DFT results

LaMg2Zn2 (C2/m) | PBEsol | average distance from the La site to its 6 nearest neighbors: 3.218 angstrom